Simulation summary

* zinc-blende indium monoantimonide, Feᵢ, growth conditions giving the lowest defect formation energy: r²SCAN+rVV10 with HSE06 band edges (remark: further charges may be stable) E_form (E_F at midgap) 2.07 eV
* ceria (CeO2) (Fm-3m), Cl on O's site, in the growth that favours it most: r²SCAN with HSE06 band edges (remark: further charges may be stable) E_form (E_F at midgap) 1.55 eV
* arsenopyrite-type rhodium diantimonide, C_Sb, 4e site at (0.16, 0.14, 0.83), most favorable growth conditions for the defect: r²SCAN with HSE06 band edges E_form (E_F at midgap) 4.11 eV
* MgCd3Te4 (P-43m), Mg vacancy, in the growth that favours it most: r²SCAN+rVV10 with HSE06 band edges (remark: further charges may be stable) E_form (E_F at midgap) 1.25 eV
* 3C-carborundum (No. 216), Co_C, growth conditions giving the lowest defect formation energy: r²SCAN with HSE06 band edges (remark: further charges may be stable) E_form (E_F at midgap) 4.35 eV
* tetragonal ScBa₂O₃F (No. 107), Cr_Sc, growth conditions giving the lowest defect formation energy: r²SCAN with HSE06 band edges E_form (E_F at midgap) -0.09 eV
* cubic barium difluoride (No. 225), V_Ba, growth conditions giving the lowest defect formation energy: r²SCAN with HSE06 band edges (remark: further charges may be stable) E_form (E_F at midgap) -1.08 eV
* monoclinic Sn₂Cd₂SbP₃ (No. 5), Li_Cd, growth conditions giving the lowest defect formation energy: r²SCAN+rVV10 with HSE06 band edges E_form (E_F at midgap) 0.81 eV